Cs$_2$In$_2$Br$_3$F$_3$ in R3m
functional: DFT-PBE
calculated direct band gap: 2.863 eV

YTaBr$_7$F in P1
functional: PBE+D3(BJ)
remark: doubtful
hole effective mass m$_h$* harmonically averaged over directions: 2.187 m_0

ordered W$_{0.5}$Mo$_{0.5}$N in Cc
functional: PET-OMat-S (machine-learned potential)
mean atomic volume: 10 Å^3/atom

HgCePd in P$\bar{6}$2m
functional: DFT (LDA)
remark: doubtful: it includes the strain energy of another functional's geometry
ΔH$_f$: -0.6 eV per atom

BiRbTl2I6 in Fm-3m, cubic, same cell size and shape as Cs2RbBiI6
functional: DFT-PBEsol
average nearest-neighbor distance: 3.373 angstrom
mean Tl-site bond distance (CN = 12): 4.544 angstrom

ordered Li$_3$OCl$_{0.5}$Br$_{0.5}$ in P4/mmm, ε_[001] = +3.6%, uniaxial
functional: r2SCAN+D4
remark: doubtful; without LO-TO splitting
highest optical phonon frequency at Γ: 739 cm⁻¹

1T-niobium ditelluride in P$\bar{3}$m1, applied [1$\bar{1}$00]–[0001] shear of +2.25%
functional: PBE+D3(BJ)
DOS within ~0.2 eV of E$_F$: 0.650 states/eV per atom
mean carrier speed at the Fermi energy: 4.606 10⁵ m/s
ΔE vs. the undeformed cell: 1.069 meV atom⁻¹
shear component of the stress tensor: 0.603 GPa

ordered Sn$_{0.25}$Si$_{0.75}$ in P$\bar{4}$m2
functional: DFT-HSE06
calculated E$_{gap}$: 0.8 eV